Calculated properties

- CoAg2Al (space group P3m1), spins alternating (0001) planes: DFT (PBEsol) (remark: doubtful: it includes the strain energy of another functional's geometry) energy relative to the ferromagnetically initialized state -0.99 meV per Co atom
- CoSO4 (space group Cmcm), ISPIN = 1: PBE+U (remark: doubtful: it includes the strain energy of another functional's geometry) energy relative to the ferromagnetically initialized state 2132 meV per Co atom
- Sr3MgCoO6 (space group R-3c), alternating spin-up and spin-down (0001) planes: DFT (r2SCAN) (remark: doubtful: it includes the strain energy of another functional's geometry) energy relative to the ferromagnetically initialized state 9.54 meV per Co atom
- LiCoF4 (space group P21/c), ISPIN = 1: DFT (PBEsol) (remark: doubtful: it includes the strain energy of another functional's geometry) energy relative to the ferromagnetically initialized state -136.5 meV per Co atom
- GeCo (space group Pm-3m), alternating spin-up and spin-down (001) planes: DFT (r2SCAN) (remark: doubtful: it includes the strain energy of another functional's geometry) energy relative to the ferromagnetically initialized state 73.13 meV per Co atom
- CoAl (space group R-3m), alternating spin-up and spin-down (10-11) planes: DFT (LDA) (remark: doubtful: it includes the strain energy of another functional's geometry) energy relative to the ferromagnetically initialized state -13.71 meV per Co atom
- antiperovskite Co3ZnN, alternating spin-up and spin-down (111) planes: RPBE (remark: doubtful: it includes the strain energy of another functional's geometry) energy relative to the ferromagnetically initialized state 49.52 meV per Co atom
- Co3Pt3Al2 (space group Fmmm), spins alternating (001) planes: WC (remark: doubtful: it includes the strain energy of another functional's geometry) energy relative to the ferromagnetically initialized state 20.85 meV per Co atom
- Co2Si (space group Pnma), no spin: DFT (r2SCAN) (remark: doubtful: it includes the strain energy of another functional's geometry) energy relative to the ferromagnetically initialized state 65.88 meV per Co atom
- ordered Ta0.5Nb0.5Co2 (space group F-43m), ISPIN = 1: AM05 (remark: doubtful: it includes the strain energy of another functional's geometry) energy relative to the ferromagnetically initialized state 1.59 meV per Co atom
- antiperovskite Co3InN, ISPIN = 1: DFT (PBE) (remark: doubtful: it includes the strain energy of another functional's geometry) energy relative to the ferromagnetically initialized state 66.55 meV per Co atom
- CoZrH3 (space group Cmcm), ISPIN = 1: DFT (LDA) (remark: doubtful: it includes the strain energy of another functional's geometry) energy relative to the ferromagnetically initialized state -1.02 meV per Co atom